{"formula": "rhombohedral RhSc3O6", "sg": "R3", "xc": "r2SCAN+rVV10", "E_f [eV per atom]": -3.13}
{"formula": "triclinic TiPtF4", "sg": "P-1", "xc": "r2SCAN+U", "remark": "the magnetic order is undecided", "net spin moment [Bohr magnetons per atom]": 0.02}
{"formula": "monoclinic TiBaP2", "sg": "C2/c", "xc": "r2SCAN", "net spin moment [Bohr magnetons per atom]": 0.00}
{"formula": "monoclinic TiInPrBaO6", "sg": "Pc", "xc": "r2SCAN", "atomic volume [A^3/atom]": 13.3}
{"formula": "orthorhombic Ga3Ni6GeAs2", "sg": "Pmn21", "xc": "r2SCAN", "rigidity modulus [GPa]": 62.5, "Young's modulus [GPa]": 164}
{"formula": "Cu2Zn3O4", "sg": "I-42m", "xc": "r2SCAN", "theoretical electronic band gap [eV]": 0.68}
{"formula": "monoclinic Cr2Ni2Se5", "sg": "C2/m", "xc": "r2SCAN+rVV10", "remark": "the magnetic order is undecided", "net spin moment [Bohr magnetons per atom]": 0.67}
{"formula": "trigonal Mn2NiO6", "sg": "P-31m", "xc": "r2SCAN+U+rVV10", "theoretical minimum direct band gap [eV]": 1.65}
{"formula": "monoclinic VRuAlO5", "sg": "P21/c", "xc": "r2SCAN+U", "ρ_calc [g cm⁻³]": 5.55, "energy above the convex hull of competing phases [meV per atom]": 32}
{"formula": "tetragonal Mn2YGeSi", "sg": "I4mm", "xc": "r2SCAN", "ρ_calc [g cm⁻³]": 5.72, "energy above the convex hull of competing phases [meV per atom]": 4, "cohesion energy [eV per atom]": 4.43, "D(E_F) [per eV per atom]": 0.69}
{"formula": "monoclinic TaMg4N4", "sg": "P21/c", "xc": "r2SCAN", "theoretical electronic band gap [eV]": 0.00}
{"formula": "hexagonal AlIn2FeO6", "sg": "P-6m2", "xc": "r2SCAN+U", "rigidity modulus [GPa]": 85, "Young's modulus [GPa]": 222}
{"formula": "monoclinic NiTl2GeO5", "sg": "P21/m", "xc": "r2SCAN+U", "maximum local magnetic moment [μ_B]": 1.68, "spontaneous magnetization [T]": 0.00, "ferromagnetic stabilization energy relative to the lowest competing magnetic order [meV per magnetic atom]": -6.6}
{"formula": "rhombohedral AlCo2Fe6", "sg": "R-3", "xc": "r2SCAN", "maximum local magnetic moment [μ_B]": 2.72, "spontaneous magnetization [T]": 2.11, "absolute DOS spin polarization at E_F [%]": 19, "ferromagnetic stabilization energy relative to the lowest competing magnetic order [meV per magnetic atom]": 290}
{"formula": "cubic Mn2WTi", "sg": "Fm-3m", "case": "double counting: fixed, bands: r2scan, kelvin: 600", "xc": "r2SCAN+DMFT at 600 K with a fixed double counting, paramagnetic", "DMFT bandgap E_g in the PM phase [eV]": 0.0, "m*/m_band (DMFT)": 1.13, "Sommerfeld constant per formula unit calculated within DMFT [mJ/(mol K²)]": 2.9, "largest long-time local moment (z component, paramagnetic DMFT) [μ_B]": 0.04, "maximum instantaneous local moment along a single axis (DMFT) [μ_B]": 1.70}
{"formula": "Cu2FeGaTe4", "sg": "I-42m", "xc": "r2SCAN+rVV10", "atomic volume [A^3/atom]": 26.5}
{"formula": "tetragonal Pd2CoSc", "sg": "P4/mmm", "case": "(212) surface", "xc": "PBEsol", "surface energy γ [J m-2]": 2.03}
{"formula": "tetragonal Cr2SiO4", "sg": "I-42m", "xc": "r2SCAN+U", "net spin moment [Bohr magnetons per atom]": 0.00}
{"formula": "rhombohedral NaBrO3", "sg": "R3c", "xc": "diffusion Monte Carlo on cohesion (with LDA's fixed nodes, against r2SCAN)", "change in cohesive energy on going from DFT to diffusion QMC [eV per atom]": -0.14}
{"formula": "trigonal PbO2", "sg": "P-3m1", "xc": "vdW-DF-cx", "ρ_calc [g cm⁻³]": 8.92, "energy above the convex hull of competing phases [meV per atom]": 115, "expt.": "PbO2 (β, P42/mnm): density 9.33 g/cm³"}
{"formula": "orthorhombic Sn2InNb2", "sg": "Cmce", "xc": "the learned potential PET-MAD, at its own relaxed structure and not DFT's", "equilibrium volume predicted by a machine-learned interatomic potential [A^3/atom]": 21.24, "formation energy ΔE_f with structures relaxed and evaluated by a machine-learned interatomic potential [eV per atom]": -0.154, "ΔE_MLIP vs. competing phases (all phases MLIP-relaxed) [meV per atom]": -2}
{"formula": "monoclinic Ni15S32", "sg": "C2/m", "xc": "r2SCAN", "ρ_calc [g cm⁻³]": 4.25, "energy above the convex hull of competing phases [meV per atom]": 19, "cohesion energy [eV per atom]": 3.89, "D(E_F) [per eV per atom]": 0.08}
{"formula": "orthorhombic NbCoF6", "sg": "Cmmm", "xc": "r2SCAN+U", "remark": "the magnetic order is undecided", "maximum local magnetic moment [μ_B]": 2.60, "spontaneous magnetization [T]": 0.33, "ferromagnetic stabilization energy relative to the lowest competing magnetic order [meV per magnetic atom]": 0.0}
{"formula": "rhombohedral CoNiTe3", "sg": "R-3", "xc": "r2SCAN+rVV10", "atomic volume [A^3/atom]": 20.7}
{"formula": "monoclinic RuCu2O4", "sg": "P2/m", "xc": "r2SCAN", "E_f [eV per atom]": -0.86}
{"formula": "tetragonal ordered TlSe0.5S0.5", "sg": "P4/mbm", "case": "(110) surface", "xc": "r2SCAN+rVV10", "ionization energy [eV]": 4.76}
{"formula": "cubic Ni24Mn3Ge4Sb", "sg": "Pm-3m", "xc": "r2SCAN", "E_f [eV per atom]": -0.19}
{"formula": "monoclinic V2RuO5", "sg": "P2/c", "xc": "r2SCAN+U", "net spin moment [Bohr magnetons per atom]": 0.38}
{"formula": "triclinic NbTiMg2O5N", "sg": "P1", "xc": "r2SCAN", "net spin moment [Bohr magnetons per atom]": 0.00}
{"formula": "RbTlI4", "sg": "Pnna", "xc": "HSE06", "theoretical electronic band gap [eV]": 2.35}
{"formula": "MoNSeO7", "sg": "P-1", "xc": "r2SCAN+rVV10", "E_f [eV per atom]": -1.11}
{"formula": "BaMg3Cd2Bi4", "sg": "P-3m1", "xc": "r2SCAN+rVV10", "ρ_calc [g cm⁻³]": 6.89, "cohesion energy [eV per atom]": 2.48}